Computed values

| Formula | Symmetry | Functional | Volume per atom [Å3/atom] |
|---|---|---|---|
| ZrPb2O6 | C222 | PBE | 26.6 |
| Zn3S2Se | C222 | PET-MAD-S 1.6+D3(BJ) (machine-learned potential) | 18.3 |
| In3Cu5O4 | Cm | r²SCAN | 15.8 |
| MoReS2Se2 | P-6m2 | PBE+D3(BJ) | 18.0 |